First-principles data

Compound	Space group	System	Theory	E_form [eV/atom]	measured
CaCuO2	Cmmm	-	r²SCAN	-1.95	-
wurtzite-derived Mg2PN3	-	-	r²SCAN	-1.12	-
Ba2WO5	P4mm	-	r²SCAN	-2.86	-
LiV3O4	I4/mmm	-	r²SCAN+rVV10	-2.47	-
CaTa2O6	C2/c	-	PBE	-2.93	-
NaLi2PO4	I-42m	-	HSE06	-2.43	-
LiYbSi2O6	C2/c	-	r²SCAN	-3.06	-
LaAuAs	Pnma	no spin	r²SCAN	-1.03	-
MnFe2Co2	Cmcm	-	PBE	0.02	-
YHf2N2	P-3m1	-	r²SCAN	-1.48	-
B2O3	I213	no spin	PBE	-2.37	B2O3 (α, hexagonal, P3121): formation enthalpy -2.62 eV/atom (298 K)
Li5Al3V2O10	P1	-	r²SCAN+U	-2.78	-
ReCoBe	Imma	-	r²SCAN	-0.21	-
Pr6Fe13Cu	I4/mcm	-	r²SCAN	0.04	-
LaY4N5	C2/m	-	r²SCAN	-1.84	-
LiTlO2	P3m1	-	r²SCAN	-1.13	-
RbNaAu2O4	Cmmm	-	r²SCAN+rVV10	-0.86	-
LiMo2BO8	Pc	-	r²SCAN	-2.21	-
Mg5NiZnSi3	P3m1	no spin	r²SCAN	-0.07	-
Mo4Ni3Ga2	I4/mmm	-	PBE	-0.06	-
Mn3CoAs2	P4/nmm	-	r²SCAN	-0.35	-
wolframite-type MgMoO4	-	-	r²SCAN+U	-2.40	MgMoO4 (C2/m): formation enthalpy -1400.8 kJ/mol, or -2.4197 eV/atom (298 K)
Sb3O4Cl	P2/c	-	r²SCAN+rVV10	-1.42	-
ZnRhF7	Imma	-	PBE	-1.70	-